We ran DFT-PBEsol on transgranular (lattice) diffusion of Zn in fcc Rh (remark: the same calculation in r2SCAN missed its lab check) and found that its activation energy including any defect formation is 3.81 eV. When Mn migration along the hcp Ru (10-12)[1-210] symmetric tilt GB is calculated with RPBE (remark: the same calculation in r2SCAN missed its lab check), the activation energy including any defect formation (along [1-210]) is 3.51 eV and the activation energy including any defect formation (along [10-1-1]) is 3.95 eV. We ran RPBE on Mg diffusion along the Σ17 (410)[001] symmetric tilt grain boundary in fcc Cu (remark: the same calculation in r2SCAN missed its lab check; may depend on the cell's width) and found that its activation energy including any defect formation (along [001]) is 1.27 eV, its activation energy in the easiest direction minus the bulk's is -0.28 eV and its activation energy in the easiest direction minus the bulk's, plus the segregation energy is -1.12 eV.